Crystal  System  Method  Remark  Bader charge on the adsorbate (net, positive for electron loss) [e]  Adsorbate-induced shift of the vacuum level [eV]
Sn(NMe2)4 adsorbed on GaN(0001), with OH on three in four of the top Ga atoms and H2O on the rest  coverage 0.95 per nm², intact  r2SCAN+rVV10  the slab has an unscreened polarization field; the surface is metastable, as it has a lower form  0.07  -0.55